SrSiCl6 (Fm-3m, No. 225), on the lattice of BaSiCl6; LDA; effective mass of electrons: 0.44 m₀
GaRb6BAs4 (C2, No. 5); r2SCAN+D3(BJ); effective mass of electrons: 0.36 m₀
InMnNb2 (P4/mmm, No. 123), -1.5% biaxial strain in the (001) plane; r2SCAN; lattice strain Δd/d_0 of the (001) planes: 1.115 %
Mo6WTa2 (C2/m, No. 12), -2% uniaxial strain along [001]; MACE-MPA-0 (machine-learned potential); total energy per atom referenced to zero strain: 6.613 meV/atom; uniaxial stress (+ tensile, − compressive): -6.506 GPa